Calculated properties

Sc2Mg2Hf (I4/mmm) was studied in r²SCAN, where its distance between nearest magnesium atoms equals 3.10 angstrom and its Sc–Hf nearest-neighbor distance equals 3.16 angstrom.
Within r²SCAN, BiZnNi (P2₁/m) is found to have a Ni–Zn nearest-neighbor distance of 2.49 angstrom and a Ni–Bi nearest-neighbor distance of 2.69 angstrom.
RuMn₅Ti₆ (Immm) was studied in r²SCAN, where its Ti–Mn nearest-neighbor distance equals 2.59 angstrom and its Ti–Ru nearest-neighbor distance equals 2.62 angstrom.
Within r²SCAN, UMnGa5 (P4/mmm) is found to have a Mn–Ga nearest-neighbor distance of 2.55 angstrom, a distance between nearest gallium atoms of 2.69 angstrom and a U–Ga nearest-neighbor distance of 3.00 angstrom.
Within r²SCAN, Ba2PdCuN (P4/mmm) is found to have a Cu–N nearest-neighbor distance of 1.84 angstrom, a Ba–N nearest-neighbor distance of 2.83 angstrom and a Ba–Pd nearest-neighbor distance of 3.38 angstrom.
Within r²SCAN, Ag₅TeSe₆ (C2/m) is found to have an Ag–Se nearest-neighbor distance of 2.64 angstrom and a Te–Se nearest-neighbor distance of 2.80 angstrom.
Within r²SCAN, GaRh₄Sc₅ (P4/mmm) is found to have a Sc–Rh nearest-neighbor distance of 2.77 angstrom and a Sc–Ga nearest-neighbor distance of 2.88 angstrom.
Within r2SCAN+rVV10, C₁₇H₁₄O (P1̄) is found to have a C–H nearest-neighbor distance of 1.08 angstrom, a C–O nearest-neighbor distance of 1.22 angstrom and a distance between nearest carbon atoms of 1.36 angstrom.
SnFe₅ (Cmmm) was studied in r²SCAN, where its distance between nearest iron atoms equals 2.46 angstrom and its Fe–Sn nearest-neighbor distance equals 2.63 angstrom.
NpLi₂NaO₄ (Cm) was studied in r²SCAN, where its Np–O nearest-neighbor distance equals 1.95 angstrom, its Li–O nearest-neighbor distance equals 2.09 angstrom and its Na–O nearest-neighbor distance equals 2.27 angstrom.
Ga₃Pt₂IrLa₃ (P6̄2m) was studied in r²SCAN, where its Ir–Ga nearest-neighbor distance equals 2.66 angstrom, its Pt–Ga nearest-neighbor distance equals 2.92 angstrom and its La–Ir nearest-neighbor distance equals 3.02 angstrom.
Within r²SCAN, Sr3Pt7Zn2 (R-3m) is found to have a Pt–Zn nearest-neighbor distance of 2.58 angstrom, a distance between nearest platinum atoms of 2.77 angstrom, a Sr–Pt nearest-neighbor distance of 3.20 angstrom and a Sr–Zn nearest-neighbor distance of 3.21 angstrom.
Within r²SCAN, rhombohedral Co₇Gd₂ is found to have a distance between nearest cobalt atoms of 2.35 angstrom and a Gd–Co nearest-neighbor distance of 2.91 angstrom.
Within r²SCAN, Li4Ho3YS8 (R-3m) is found to have a Ho–S nearest-neighbor distance of 2.72 angstrom, a Li–S nearest-neighbor distance of 2.72 angstrom and an Y–S nearest-neighbor distance of 2.73 angstrom.
Pd (I4/mmm) was studied in r²SCAN, where its distance between nearest palladium atoms equals 2.70 angstrom.
Within r2SCAN+rVV10, SnY₈As₃Te₄ (R3̄m) is found to have an Y–As nearest-neighbor distance of 2.89 angstrom, an Y–Sn nearest-neighbor distance of 2.96 angstrom and an Y–Te nearest-neighbor distance of 3.08 angstrom.
cubic Laves phase Rh₂Ho was studied in r²SCAN, where its distance between nearest rhodium atoms equals 2.64 angstrom and its Ho–Rh nearest-neighbor distance equals 3.09 angstrom.
Within r2SCAN+rVV10, Hg3(SeO4)(TeO3)2 (P21) is found to have a Se–O nearest-neighbor distance of 1.65 angstrom, a Te–O nearest-neighbor distance of 1.88 angstrom and a Hg–O nearest-neighbor distance of 2.05 angstrom.
Within r²SCAN, Sn₂La₄P (C2/m) is found to have a La–P nearest-neighbor distance of 2.93 angstrom and a distance between nearest tin atoms of 2.97 angstrom.
Sn₄Au₄Ca₃ (Immm) was studied in r²SCAN, where its Au–Sn nearest-neighbor distance equals 2.73 angstrom and its Ca–Au nearest-neighbor distance equals 3.21 angstrom.
Within r²SCAN, BaAgBe2Cl8 (R-3) is found to have a Be–Cl nearest-neighbor distance of 2.02 angstrom, an Ag–Cl nearest-neighbor distance of 2.62 angstrom and a Ba–Cl nearest-neighbor distance of 3.41 angstrom.
Within r2SCAN+rVV10, Np₂MnNa₃Te₆ (C2/m) is found to have a Mn–Te nearest-neighbor distance of 2.97 angstrom, a Np–Te nearest-neighbor distance of 3.10 angstrom and a Na–Te nearest-neighbor distance of 3.18 angstrom.
PH₄At (P4/nmm) was studied in r2SCAN+rVV10, where its P–H nearest-neighbor distance equals 1.41 angstrom and its H–At nearest-neighbor distance equals 2.88 angstrom.
LaCo₂CmO₆ (Pmc2₁) was studied in r2SCAN+U, where its Co–O nearest-neighbor distance equals 1.92 angstrom, its minimum Cm–O interatomic distance equals 2.35 angstrom and its La–O nearest-neighbor distance equals 2.40 angstrom.
CrGaInF₆ (C2) was studied in r2SCAN+U, where its Ga–F nearest-neighbor distance equals 1.86 angstrom, its Cr–F nearest-neighbor distance equals 2.00 angstrom and its In–F nearest-neighbor distance equals 2.57 angstrom.
AlCaGe₂ (P3̄m1) was studied in r²SCAN, where its Al–Ge nearest-neighbor distance equals 2.51 angstrom, its distance between nearest germanium atoms equals 2.59 angstrom and its Ca–Ge nearest-neighbor distance equals 3.03 angstrom.
ZnBi₂Se₄ (C2/m) was studied in r2SCAN+rVV10, where its Zn–Se nearest-neighbor distance equals 2.42 angstrom and its Bi–Se nearest-neighbor distance equals 2.73 angstrom.
SnInLa₄O (Cmcm) was studied in r²SCAN, where its La–O nearest-neighbor distance equals 2.47 angstrom, its La–In nearest-neighbor distance equals 3.20 angstrom and its La–Sn nearest-neighbor distance equals 3.38 angstrom.
Within r²SCAN, Hf2RhZn (P4/mmm) is found to have a Hf–Rh nearest-neighbor distance of 2.83 angstrom and a Hf–Zn nearest-neighbor distance of 2.83 angstrom.
In₄HfMg₂ (Cmmm) was studied in r²SCAN, where its Hf–In nearest-neighbor distance equals 3.02 angstrom and its Mg–In nearest-neighbor distance equals 3.02 angstrom.
Within r²SCAN, SnAg₂LaSi (I4mm) is found to have an Ag–Si nearest-neighbor distance of 2.59 angstrom, a Sn–Si nearest-neighbor distance of 2.59 angstrom and a La–Si nearest-neighbor distance of 3.37 angstrom.
Within r²SCAN, PdNiW (Cmcm) is found to have a W–Ni nearest-neighbor distance of 2.53 angstrom and a W–Pd nearest-neighbor distance of 2.64 angstrom.